DFT results

We ran r2SCAN ΔSCF on r2SCAN+rVV10 geometries on a C atom (bonded to 3 H and O) of intact adsorbed SiMe3(OMe) on bare Pnma-NiSi(010) (shortest cell edge along b) (at a coverage of 0.89/nm²) (remark: its lab check passed, but had no case like this; the thin slab distorts; the surface is metastable, as it has a lower form) and found that its BE(C 1s) relative to the Fermi edge with single-line experimental calibration is 286.89 eV.

When a C atom (bonded to N and 2 C; C-N 1.35 Å, C-C 1.40 to 1.41 Å) of intact adsorbed benzotriazole on HfO₂(1̄11) (monoclinic, hydroxylated, 2.3 terminal OH nm⁻² + 2.3 bridging OH nm⁻²) (at a coverage of 0.76/nm²) is calculated with r2SCAN ΔSCF on r2SCAN+rVV10 geometries (remark: its lab check passed, but had no case like this), the C 1s binding energy (referenced to the vacuum level of the adsorbate-free surface, calibrated to one measured line) is 291.34 eV.